DFT results

Within r²SCAN+rVV10, orthorhombic Ge1 Ni1 Sc1 in Pnma is found to have a max ν_NQR(⁴⁵Sc) of 0.69 MHz.

ScCu2Si2 in I4/mmm was studied in r²SCAN+rVV10, where its max ν_NQR(⁴⁵Sc) equals 1.24 MHz.